tantalum nitride (P6̄m2, hexagonal), bound Cl–vacancy pair, with the vacancy on the N site,, chlorine with 6 Ta and 8 N in its coordination shell by RPBE on rescaled r2SCAN geometries (remark: not checked against measurements; the small cell strains the interstitial, raising its energy) => binding energy of interstitial Cl to the vacancy (positive if they attract, without zero-point energy) 7.83 eV, binding energy of interstitial Cl to the vacancy (positive if they attract, with zero-point energy from r2SCAN) 7.83 eV
zirconium disilicide (Cmcm, orthorhombic), bound Cl–vacancy pair, with the vacancy on the Zr site,, Cl coordinated by 3 Zr and 7 Si, host Si displaced from the lattice sites by r2SCAN (remark: not checked against measurements) => binding energy of interstitial Cl to the vacancy (positive if they attract, without zero-point energy) 2.26 eV, binding energy of interstitial Cl to the vacancy (positive if they attract, with zero-point energy) 2.26 eV